Within r2SCAN+rVV10 with independent particles and HSE06's gap, GaPHI [P3m1, #156] is found to have a spread of the onset of absorption between polarisations of 1.84 eV, an electronic permittivity by independent particles of 5.79, a limiting solar efficiency of a film 500 nm thick of 18.0 % and an absorption coefficient at 589 nm of 0.70 per μm.
Within r2SCAN+U with independent particles and r2SCAN+U's gap, VTiO₃ [R3c, #161] is found to have a spread of the onset of absorption between polarisations of 0.00 eV, an electronic permittivity by independent particles of 10.75, an absorption coefficient at 589 nm of 47.85 per μm and a limiting solar efficiency of a film 30 nm thick of 14.0 %.
Within r2SCAN with independent particles and HSE06's gap, ordered Cu₂MgHf₀.₅Ti₀.₅O₄ [C2, #5] (gap: HSE06, wavelength: 589, thickness: 500) is found to have a spread of the onset of absorption between polarisations of 0.00 eV, an absorption coefficient at 589 nm of 0.00 per μm, a limiting solar efficiency of a film 500 nm thick of 5.2 %, an electronic permittivity by independent particles of 5.10 and a Abbe number of 8.4.
Within r2SCAN+rVV10 with independent particles and HSE06's gap, Rb₂Te₂ [Pbam, #55] is found to have a spread of the onset of absorption between polarisations of 1.31 eV, an electronic permittivity by independent particles of 5.37, a limiting solar efficiency of a film 500 nm thick of 19.9 % and an absorption coefficient at 589 nm of 7.19 per μm.
Al₂AuHgMg₃LiO₈ [P2/m, #10] was studied in r2SCAN with independent particles and HSE06's gap, where its spread of the onset of absorption between polarisations equals 1.69 eV, its electronic permittivity by independent particles equals 5.14, its limiting solar efficiency of a film 500 nm thick equals 22.3 % and its absorption coefficient at 589 nm equals 1.20 per μm.
WNb₅Li₅O₁₈ [P1, #1] (gap: HSE06, wavelength: 546, thickness: 500) was studied in r2SCAN with independent particles and HSE06's gap, where its spread of the onset of absorption between polarisations equals 0.04 eV, its absorption coefficient at 546 nm equals 0.00 per μm, its limiting solar efficiency of a film 500 nm thick equals 0.0 %, its electronic permittivity by independent particles equals 4.21 and its Abbe number equals 31.4.
Within r2SCAN with independent particles and HSE06's gap, Cu4Ge2HI4Br [P-3m1] is found to have a spread of the onset of absorption between polarisations of 1.67 eV, an electronic permittivity by independent particles of 6.30, a limiting solar efficiency of a film 500 nm thick of 32.5 % and an absorption coefficient at 589 nm of 3.23 per μm.
Within r2SCAN with independent particles and HSE06's gap, In2GaSiS3 [P-3m1] is found to have a spread of the onset of absorption between polarisations of 1.52 eV, an electronic permittivity by independent particles of 7.22, a limiting solar efficiency of a film 500 nm thick of 24.6 % and an absorption coefficient at 589 nm of 1.58 per μm.
BaGeO₂ [Cmcm, #63] (gap: HSE06, wavelength: 589, thickness: 500) was studied in r2SCAN with independent particles and HSE06's gap, where its spread of the onset of absorption between polarisations equals 2.85 eV, its limiting solar efficiency of a film 500 nm thick equals 32.6 % and its electronic permittivity by independent particles equals 5.84.
V₄Nb₂O₉ [P3c1, #158] was studied in r2SCAN+U with independent particles and r2SCAN+U's gap, where its spread of the onset of absorption between polarisations equals 0.05 eV, its electronic permittivity by independent particles equals 10.82, its absorption coefficient at 589 nm equals 37.97 per μm and its limiting solar efficiency of a film 30 nm thick equals 10.1 %.
Within r2SCAN with independent particles and HSE06's gap, YSiHBrF₃ [P2/m, #10] is found to have a spread of the onset of absorption between polarisations of 2.79 eV, an electronic permittivity by independent particles of 2.86, a limiting solar efficiency of a film 500 nm thick of 2.8 % and an absorption coefficient at 589 nm of 0.00 per μm.
Al5Nb3O12 [P-3c1] was studied in r2SCAN+rVV10 with independent particles and HSE06's gap, where its spread of the onset of absorption between polarisations equals 2.09 eV, its electronic permittivity by independent particles equals 5.70, its limiting solar efficiency of a film 500 nm thick equals 8.6 % and its absorption coefficient at 589 nm equals 0.00 per μm.
Within r2SCAN with independent particles and HSE06's gap, Nb₂CaO₄ [Pbcm, #57] is found to have a spread of the onset of absorption between polarisations of 0.37 eV, an electronic permittivity by independent particles of 7.49, a limiting solar efficiency of a film 500 nm thick of 13.2 % and an absorption coefficient at 589 nm of 0.00 per μm.
Within r2SCAN with independent particles and G0W0's gap, orthorhombic CaHfO3 [Pnma] (gap: G0W0, wavelength: 589, thickness: 500) is found to have a spread of the onset of absorption between polarisations of 0.12 eV, an absorption coefficient at 589 nm of 0.00 per μm, a limiting solar efficiency of a film 500 nm thick of 0.0 %, an electronic permittivity by independent particles of 3.64 and a Abbe number of 54.4.
Within r2SCAN with independent particles and HSE06's gap, CdCu₂GeO₄ [P2/m, #10] is found to have a spread of the onset of absorption between polarisations of 0.67 eV, an electronic permittivity by independent particles of 4.75, a limiting solar efficiency of a film 500 nm thick of 5.4 % and an absorption coefficient at 589 nm of 0.00 per μm.
HgCuTeBr [Pmma, #51] was studied in r2SCAN with independent particles and HSE06's gap, where its spread of the onset of absorption between polarisations equals 0.16 eV, its electronic permittivity by independent particles equals 6.77, its limiting solar efficiency of a film 30 nm thick equals 7.3 % and its absorption coefficient at 589 nm equals 0.08 per μm.